First-principles data

crystal & symmetry & system & theory & remark & result \\
\hline
Ru2Sr2As2N & C2/m & - & HSEsol & - & DOS within ~0.4 eV of EF 0.385 states/eV per atom \\
ScZrRh2 & P4/mmm & - & TM & - & DOS within ~0.4 eV of EF 0.757 states/eV per atom \\
Sn8Cu5Au3 & P-3m1 & - & optB86b-vdW & - & DOS within ~0.4 eV of EF 0.349 states/eV per atom \\
Cu2Rh & P-3m1 & Co_{Rh} defect, site fraction 1/9 & vdW-DF & - & DOS within ~0.4 eV of EF 0.752 states/eV per atom; electron spin polarization in an energy window around EF -13.37 %; M_tot per cell 2.536 μB; maximum site-projected spin moment 1.563 μB \\
Zn2Ru2YC & P4/mmm & Cl_{C} defect, site fraction 1/4 & DFT (PBEsol) & - & DOS within ~0.4 eV of EF 0.445 states/eV per atom \\
L12 Rh3Zr & - & Na_{Zr} defect, site fraction 1/8 & hybrid DFT (HSE06) & - & DOS within ~0.4 eV of EF 0.610 states/eV per atom \\
YSc2GaO & Cmcm & - & HSEsol+SOC & - & DOS within ~0.4 eV of EF 0.556 states/eV per atom \\
Y6AsSe5 & C2/m & - & r²SCAN+SOC & - & DOS within ~0.4 eV of EF 0.420 states/eV per atom \\
Zr3In & P63/mmc & - & optPBE-vdW & doubtful: the average over energy may be far from the value at the Fermi level itself, and can even change the other way & DOS within ~0.4 eV of EF 0.983 states/eV per atom \\
ordered W1.5Mo1.5Al & R32 & neutral Al_{Mo} defect, 32-atom host supercell & rSCAN & - & DOS within ~0.4 eV of EF 0.430 states/eV per atom \\
In3CuAg12 & P4/mmm & - & HSE03 & doubtful & DOS within ~0.4 eV of EF 0.277 states/eV per atom \\
Sr3Ga2As4 & C2/m & - & DFT (PBEsol) & - & DOS within ~0.4 eV of EF 0.119 states/eV per atom \\
Mg2Ba & P6_3/mmc & - & hybrid DFT (HSE06) & - & DOS within ~0.4 eV of EF 0.680 states/eV per atom \\
TiAl3-type Pd3In & I4/mmm & Ag substituting for Pd (site 1 of 2), 1 in 24 & optB86b-vdW & - & DOS within ~0.4 eV of EF 0.494 states/eV per atom \\
Sc4As3S & Cmmm & neutral S-on-As antisite (site 1 of 2), 32-atom cell & r²SCAN+SOC & - & DOS within ~0.4 eV of EF 0.294 states/eV per atom \\
Pt9TiHf2 & P4/mmm & neutral Pt_{Hf} defect, 48-atom host supercell & r²SCAN+D3(BJ)-ATM+SOC & - & DOS within ~0.4 eV of EF 0.398 states/eV per atom \\
AlCr2VB4 & Pmmm & Mn_{Cr} defect, site fraction 1/8 & HISS & - & DOS within ~0.4 eV of EF 0.206 states/eV per atom \\
W3B2 & P4/mbm & P_{B} defect, site fraction 1/12 & r²SCAN+SOC & - & DOS within ~0.4 eV of EF 0.445 states/eV per atom \\
Rh4YSi2 & P4_2/mnm & Ga_{Si} defect, site fraction 1/8 & DFT (PBEsol) & - & DOS within ~0.4 eV of EF 0.660 states/eV per atom \\
ZnAg3Sr2 & Fmmm & Na_{Sr} defect (next to 8 Ag and 4 Zn), site fraction 1/12 & hybrid DFT (HSE06) & - & DOS within ~0.4 eV of EF 0.419 states/eV per atom \\
Pt5S4Se3Te3 & P1 & Cl_{S} defect (site 4 of 4), site fraction 1/8 & DFT (r2SCAN) & - & DOS within ~0.4 eV of EF 0.270 states/eV per atom \\
As2Te5 & C2/m & neutral Te_{i} defect, 35-atom host supercell & rVV10 & - & DOS within ~0.4 eV of EF 0.316 states/eV per atom \\
Cu2NiMn & I-4m2 & neutral Ni_{Mn} defect, 32-atom host supercell & DFT (PBEsol) & - & DOS within ~0.4 eV of EF 0.523 states/eV per atom; electron spin polarization in an energy window around EF -10.63 %; M_tot per cell 28.89 μB; maximum site-projected spin moment 3.411 μB \\
Al2GaLa5 & I4/mcm & neutral V_{Ga} defect, 32-atom host supercell & SOGGA & - & DOS within ~0.4 eV of EF 1.095 states/eV per atom \\